[PBEsol] ScZrNiZn intermetallic (#99): calculated electronic band gap = 0.00 eV
[r²SCAN+rVV10] Hf2CoN (hafnium cobalt nitride) (#63): calculated electronic band gap = 0.00 eV
[PBEsol] Nb2Pd (Fmmm): calculated electronic band gap = 0.00 eV
[r²SCAN+rVV10] MoPtSe4 (molybdenum platinum selenide) (#187): calculated electronic band gap = 0.00 eV
[revPBE0] ordered Al2Se1.5S1.5 (#8), -0.5% strain applied along the [001] axis: calculated electronic band gap = 3.09 eV
[HSE06] Al2In3Ga3N8 (aluminum indium gallium nitride) (#156): calculated electronic band gap = 1.42 eV
[HSE06] KMgAsCl6 (P312): calculated electronic band gap = 4.51 eV
[PBEsol] RbCd2BO3Cl2 (#155): calculated electronic band gap = 2.60 eV
[HSE06] Ag2Zn2TeO6 (#12), under an applied pressure of 8 GPa: calculated electronic band gap = 1.94 eV
[HSE06+D3] SnH (R-3m) (remark: doubtful: it relaxed to a cell whose proportions differ from the given one's by over 8%): calculated electronic band gap = 0.66 eV
[HSE06] Ag2CuAl3 (Cmmm), on the lattice of Ru2CuAl3: calculated electronic band gap = 0.00 eV
[TM] Co2GaGe2 (cobalt gallium germanide) (#164): calculated electronic band gap = 0.00 eV
[optPBE-vdW] C3S2 (Cmce), at 2 GPa: calculated electronic band gap = 1.43 eV
[HSE06] CdAlSiN3 (P21), -1.5% biaxial strain in the (100) plane: calculated electronic band gap = 3.33 eV
[HSE06] ordered Sn0.1Si0.3Ge0.6 (#8), under an applied pressure of 4 GPa: calculated electronic band gap = 0.84 eV
[mTASK] TiNbRu3Ag intermetallic (#38): calculated electronic band gap = 0.00 eV